DFT results

Task: estimate the r2SCAN ΔSCF on HSE06 geometries result for an added O atom (bonded to 1 H at 0.96 Å and 1 Si at 1.69 Å with an angle of 110°; 0.9 Å into the Si from the interface) at a regular Si-Si bond with added H and OH (charge 0; 1.0 Å into the Si from the interface) in a stack of nitrided SiO2/Si(001) (remark: atoms' shifts narrowly missed their lab check; one small model of the interface; includes this model's interface dipole).
Answer: core-level O 1s binding-energy shift (relative to the mean line inside the amorphous SiO2 without the defect) -0.39 eV

Q: What does PBEsol ΔSCF on r2SCAN+rVV10 geometries give for an O atom (bonded to H and C, and to Zn of the surface; accepting an H bond from O, donating an H bond to O) of intact adsorbed acetylacetone (enol) on hydroxylated wurtzite ZnO(0001) (5.6 bridging OH/nm²) (adsorbed at a surface density of 0.92 × 10¹⁴ per cm²) (remark: not checked against measurements; the slab has an unscreened polarization field; at best metastable, as a reacted form is lower; a bond of the surface opens)?
A: The core-level O 1s binding-energy shift (relative to O bonded to H and C in gaseous Hacac) is -3.11 eV.

Q: What does LAK ΔSCF on r2SCAN geometries give for an O atom (of a hydroxyl; neighbours In at 2.18 Å (which has 6 O), In at 2.21 Å (6 O), In at 2.44 Å (6 O); H at 0.994 Å; 0.99 Å from the defect) at interstitial H (charge +1; as a hydroxyl; nearest metals Zn at 2.2 Å, In at 2.4 Å, In at 2.6 Å, Ga at 2.6 Å and In at 2.9 Å) in amorphous In-Ga-Zn-O (In:Ga:Zn = 3:1:1) (remark: a learned potential made the glass; without the cell's charged background, about 0.2 eV higher per unit of positive charge)?
A: The core-level O 1s binding-energy shift (relative to its element's mean in the defect-free film) is 1.30 eV.

Q: What does r2SCAN ΔSCF give for an O atom (neighbours Zn at 1.99 Å (which has 4 O), Zn at 2.01 Å (4 O), Zn at 2.05 Å (4 O), In at 2.17 Å (5 O); 2.59 Å from the defect) at an O vacancy (charge +2; the missing O was bonded to 1 In and 3 Zn; nearest metals Zn at 1.9 Å, Zn at 2.3 Å, In at 2.3 Å, Zn at 2.6 Å and Zn at 2.9 Å) in a-In-Zn-O (cation ratio In:Zn = 1:2) (remark: not checked against measurements; a learned potential made the glass; without the cell's charged background, about 0.2 eV higher per unit of positive charge)?
A: The core-level O 1s binding-energy shift (relative to its element's mean in the defect-free film) is 0.61 eV.

Q: What does PBEsol ΔSCF on r2SCAN+rVV10 geometries give for an O atom (in MoO2; bonded to Mo) of the adsorbed product of the step MoO2Cl* → MoO2* + Cl* (earlier: MoO2Cl2 dissociates at its bond to Cl) on clean Ge(100)-p(2×2) surface with asymmetric dimers (adsorbed at a surface density of 0.78 × 10¹⁴ per cm²) (remark: not checked against measurements; the product may have lower forms; less sure, as electrons probably drifted into a level that the hole pulls down)?
A: The core-level O 1s binding-energy shift (relative to O bonded to Mo in gaseous MoO2Cl2) is -3.49 eV.

Task: estimate the HSE06 ΔSCF on r2SCAN geometries result for an O atom (neighbours Zn at 1.90 Å (which has 4 O), Zn at 2.02 Å (4 O), In at 2.11 Å (6 O), In at 2.20 Å (6 O)) in amorphous In-Ga-Zn-O (In:Ga:Zn = 1:1:2) (defect-free quenched configuration #7) (remark: not checked against measurements; a learned potential made the glass).
Answer: core-level O 1s binding-energy shift (relative to its element's mean in the defect-free film) -0.13 eV

Task: estimate the PBEsol ΔSCF on HSE06 geometries result for an O atom (bonded to 1 C at 1.56 Å and 2 Si at 1.71 to 1.76 Å; 1.8 Å from the defect's centre; 0.8 Å into the amorphous SiO2 from the interface) at a Si dangling bond (backed by three C) (charge +1; 0.6 Å into the 4H-SiC from the interface) in a stack of heterostructure of SiO2 on 4H-SiC with (1-100) substrate orientation (remark: atoms' shifts narrowly missed their lab check; one small model of the interface).
Answer: core-level O 1s binding-energy shift (relative to the mean line inside the amorphous SiO2 without the defect) 1.86 eV, initial-state part of the O 1s shift (relative to the mean line inside the amorphous SiO2 without the defect) 3.16 eV and final-state (screening) part of the O 1s shift (relative to the mean line inside the amorphous SiO2 without the defect) -1.30 eV

Task: estimate the PBEsol ΔSCF on HSE06 geometries result for an O atom (bonded to 1 P at 1.65 Å and 1 Si at 1.67 Å with an angle of 158°; bonded to the added P; 0.1 Å into the Si from the interface) at a Si dangling bond (backed by two Si and one O) with P in place of the Si (charge 0; 0.5 Å into the Si from the interface) in a stack of Si(001) with an overlayer of Al2O3 (remark: atoms' shifts narrowly missed their lab check; one small model of the interface; includes this model's interface dipole).
Answer: core-level O 1s binding-energy shift (relative to the mean line inside the amorphous Al2O3 without the defect) -0.32 eV, initial-state part of the O 1s shift (relative to the mean line inside the amorphous Al2O3 without the defect) 0.79 eV and final-state (screening) part of the O 1s shift (relative to the mean line inside the amorphous Al2O3 without the defect) -1.11 eV

Q: What does PBEsol ΔSCF on HSE06 geometries give for an O atom (bonded to 4 Hf at 2.13 to 2.25 Å; 3.0 Å from the defect's centre; 2.7 Å into the monoclinic HfO2 from the interface) at an O vacancy (charge 0; 3.5 Å into the monoclinic HfO2 from the interface) in a stack of amorphous SiO2 with a monoclinic HfO2(001) overlayer (remark: atoms' shifts narrowly missed their lab check; one small model of the interface)?
A: The core-level O 1s binding-energy shift (relative to the same atom without the defect) is -0.06 eV, the initial-state part of the O 1s shift (relative to the same atom without the defect) is -0.02 eV and the final-state (screening) part of the O 1s shift (relative to the same atom without the defect) is -0.04 eV.

Task: estimate the PBEsol ΔSCF on HSE06 geometries result for an added O atom (bonded to 1 H at 0.96 Å and 1 Si at 1.66 Å with an angle of 117°; 0.8 Å into the amorphous SiO2 from the Si0.75Ge0.25/SiO2 interface at the channel's lower face) at a Si dangling bond (backed by two Ge and one Si) with added OH (charge 0; 0.3 Å into the amorphous SiO2 from the Si0.75Ge0.25/SiO2 interface at the channel's lower face) in a stack of HfO2/SiO2 on Si0.75Ge0.25(001) strained to Si (remark: atoms' shifts narrowly missed their lab check; one small model of the interface; the alloy is an ordered stand-in).
Answer: core-level O 1s binding-energy shift (relative to the mean line inside the amorphous SiO2 on the channel's upper face without the defect) -0.27 eV, initial-state part of the O 1s shift (relative to the mean line inside the amorphous SiO2 on the channel's upper face without the defect) 0.22 eV and final-state (screening) part of the O 1s shift (relative to the mean line inside the amorphous SiO2 on the channel's upper face without the defect) -0.49 eV

Task: estimate the PBEsol ΔSCF on r2SCAN geometries result for Mg on Zr's site next to Nb on Zr's site in monoclinic ZrO2 [P21/c] (charge -1, atom: O with 1 Nb at 1.85 Å, 1 Mg at 2.11 Å and 1 Zr at 2.22 Å, 1.9 Å from the defect) (remark: such values missed their lab check).
Answer: core-level O 1s binding-energy shift (relative to the same site in the perfect crystal) 0.15 eV and core-level O 1s binding-energy shift (relative to the mean over O's sites in the perfect crystal) -0.08 eV

Task: estimate the LAK ΔSCF on r2SCAN geometries result for an O atom (neighbours Ga at 1.87 Å (which has 4 O), In at 2.15 Å (6 O), In at 2.16 Å (4 O); 2.44 Å from the defect) at interstitial H (charge -1; as H on metal; nearest metals Ga at 1.8 Å, In at 1.9 Å, Ga at 2.6 Å, In at 2.8 Å and Zn at 3.5 Å) in amorphous InGaZnO4 generated with a cooling rate of 3 K/ps (remark: not checked against measurements; a learned potential made the glass; usually not the lowest form at this charge; includes a lasting rearrangement of the glass; without the cell's charged background, about 0.2 eV higher per unit of positive charge).
Answer: core-level O 1s binding-energy shift (relative to its element's mean in the defect-free film) -0.62 eV

Q: What does r2SCAN ΔSCF on r2SCAN+rVV10 geometries give for a surface O atom (bonded to H and 2 La, and to Zr of the adsorbate; level with the adsorbate-free surface's top heavy atom; one of 2 alike) beside the adsorbed product of the step O-Zr(C5H5)(NMe2)2* + H2O → O-Zr(C5H5)(NMe2)(OH)* + HNMe2 (earlier: ZrCp(NMe2)3 binds at O-H and loses NMe2 as HNMe2) on La2O3(0001) (hexagonal, hydroxylated, 10.0 OH/nm²) (adsorbed at a surface density of 0.83 × 10¹⁴ per cm²) (remark: its lab check passed, but had no case like this; one of several forms of this termination; the surface is metastable, as it has a lower form; the substrate's O line converged slowly; the product may have lower forms; a little less sure, as it converged slowly)?
A: The core-level O 1s binding-energy shift (relative to the substrate's own line) is 2.39 eV and the final-state (screening) part of the O 1s shift (relative to the substrate's own line) is 1.25 eV.

Task: estimate the r2SCAN ΔSCF result for an O atom (bonded to 1 Si at 1.65 Å, 2 Hf at 2.35 to 2.54 Å and 1 Zr at 2.40 Å; bonded to the added Si; 4.1 Å into the orthorhombic Hf0.5Zr0.5O2 from the electrode's outer plane that the polarization points towards) at Si on Zr's site (3.5 Å into the orthorhombic Hf0.5Zr0.5O2 from the electrode's outer plane that the polarization points towards) in a stack of slab of orthorhombic Hf0.5Zr0.5O2 between the (001) faces of two tungsten electrodes, with a further 6.0 O atoms per square nanometre (remark: atoms' shifts narrowly missed their lab check; one small model of the interface; the stack has a lower, rebuilt form; atoms move off their sites; the shift's zero is unsure by a few tenths of an eV).
Answer: core-level O 1s binding-energy shift (relative to the mean line 3 to 5.5 Å from the metal in the orthorhombic Hf0.5Zr0.5O2 without the defect) 1.69 eV

Q: What does r2SCAN ΔSCF give for an O atom (neighbours Ga at 1.88 Å (which has 5 O), Ga at 1.91 Å (6 O), Ga at 1.93 Å (4 O), Ga at 2.32 Å (5 O); 2.46 Å from the defect) at interstitial H (charge -1; as H on metal; nearest metals Ga at 1.6 Å, Ga at 2.8 Å, Ga at 2.9 Å, Ga at 3.0 Å and Ga at 3.2 Å) in Ga2O3 in the amorphous phase (remark: not checked against measurements; a learned potential made the glass; usually not the lowest form at this charge; without the cell's charged background, about 0.2 eV higher per unit of positive charge)?
A: The core-level O 1s binding-energy shift (relative to its element's mean in the defect-free film) is 0.05 eV.

Q: What does LAK ΔSCF on r2SCAN geometries give for an O atom (neighbours Zn at 1.99 Å (which has 4 O), Zn at 2.02 Å (4 O), Zn at 2.02 Å (4 O), In at 2.21 Å (5 O); 2.44 Å from the defect) at an O vacancy (charge +2; the missing O was bonded to 2 In and 2 Zn; nearest metals Zn at 2.0 Å, In at 2.4 Å, Zn at 2.6 Å, In at 2.9 Å and Zn at 3.3 Å) in a-In-Zn-O (cation ratio In:Zn = 1:5) (remark: not checked against measurements; a learned potential made the glass; without the cell's charged background, about 0.2 eV higher per unit of positive charge)?
A: The core-level O 1s binding-energy shift (relative to its element's mean in the defect-free film) is 0.22 eV.

Task: estimate the HSE06 ΔSCF on r2SCAN geometries result for an O-site vacancy next to a H interstitial (V_{O}–H_{i}) in cubic yttria (charge +1, atom: O with 4 Y at 2.18 to 2.35 Å, 4.6 Å from the defect) (remark: such values missed their lab check; the H fills the vacancy).
Answer: core-level O 1s binding-energy shift (relative to the perfect crystal) 0.44 eV

Task: estimate the r2SCAN ΔSCF on r2SCAN+rVV10 geometries result for an O atom (bonded to Ru, and to Pt of the surface; one of 3 alike) of intact adsorbed RuO4 on clean Pt(111) (adsorbed at a surface density of 0.94 × 10¹⁴ per cm²) (remark: not checked against measurements).
Answer: core-level O 1s binding-energy shift (relative to O bonded to Ru in gaseous RuO4, after adding the adsorbate-free surface's work function) -3.87 eV, initial-state part of the O 1s shift (relative to O bonded to Ru in gaseous RuO4, after adding the adsorbate-free surface's work function) -0.35 eV and final-state (screening) part of the O 1s shift (relative to O bonded to Ru in gaseous RuO4, after adding the adsorbate-free surface's work function) -3.52 eV

Task: estimate the r2SCAN ΔSCF on HSE06 geometries result for an O atom (bonded to 3 Hf at 2.05 to 2.14 Å; 3.0 Å from the defect's centre; 1.5 Å into the amorphous HfO2 from the interface at the N face (000-1) of GaN) at an N dangling bond (backed by three Ga) (charge -1; 1.1 Å into the GaN from the interface at the N face (000-1) of GaN) in a stack of HfO2 on GaN(0001) (remark: atoms' shifts narrowly missed their lab check; one small model of the interface).
Answer: core-level O 1s binding-energy shift (relative to the same atom without the defect) -0.16 eV

Q: What does LAK ΔSCF on r2SCAN geometries give for an O atom (neighbours Ga at 1.88 Å (which has 5 O), Zn at 2.04 Å (4 O), In at 2.18 Å (4 O), In at 2.25 Å (6 O); 2.43 Å from the defect) at an O vacancy (charge +2; the missing O was bonded to 2 In and 1 Zn; nearest metals In at 1.7 Å, In at 2.4 Å, Zn at 2.8 Å, Ga at 3.1 Å and Zn at 3.5 Å) in amorphous In-Ga-Zn-O (In:Ga:Zn = 2:1:2) (remark: not checked against measurements; a learned potential made the glass; without the cell's charged background, about 0.2 eV higher per unit of positive charge)?
A: The core-level O 1s binding-energy shift (relative to its element's mean in the defect-free film) is 0.75 eV.

Q: What does HSE06 ΔSCF on r2SCAN geometries give for F on the O site next to an O-site vacancy (F_{O}–V_{O}) in bixbyite scandia (charge -1, atom: O with 4 Sc at 2.03 to 2.12 Å, 4.6 Å from the defect) (remark: such values missed their lab check)?
A: The core-level O 1s binding-energy shift (relative to the perfect crystal) is -0.54 eV.

Task: estimate the r2SCAN ΔSCF on HSE06 geometries result for an O atom (bonded to 1 W at 1.78 Å and 2 Zn at 2.07 to 2.30 Å; bonded to the added W; 5.3 Å into the amorphous InGaZnO4 from the interface) at W on Ga's site with added H (charge +4; 6.7 Å into the amorphous InGaZnO4 from the interface) in a stack of amorphous Al2O3 on an amorphous InGaZnO4 substrate (remark: atoms' shifts narrowly missed their lab check; one small model of the interface; includes a wider rearrangement of the stack).
Answer: core-level O 1s binding-energy shift (relative to the same atom without the defect) 0.77 eV

Q: What does PBEsol ΔSCF on HSE06 geometries give for an O atom (bonded to 2 Al at 1.79 to 1.80 Å and 1 Ga at 1.90 Å; 1.3 Å into the amorphous Al2O3 from the interface) in a stack of amorphous Al2O3 on an amorphous In3GaZn2O8 substrate (remark: atoms' shifts narrowly missed their lab check; one small model of the interface)?
A: The core-level O 1s binding-energy shift (relative to the mean line inside the amorphous Al2O3) is 0.33 eV, the initial-state part of the O 1s shift (relative to the mean line inside the amorphous Al2O3) is 0.63 eV and the final-state (screening) part of the O 1s shift (relative to the mean line inside the amorphous Al2O3) is -0.30 eV.

Q: What does HSE06 ΔSCF on r2SCAN geometries give for an O atom (neighbours Ga at 1.88 Å (which has 4 O), In at 2.17 Å (5 O), In at 2.19 Å (6 O), In at 2.29 Å (6 O)) in a-In-Ga-O (cation ratio In:Ga = 3:1) (defect-free quenched configuration #5) (remark: not checked against measurements; a learned potential made the glass)?
A: The core-level O 1s binding-energy shift (relative to its element's mean in the defect-free film) is 0.60 eV.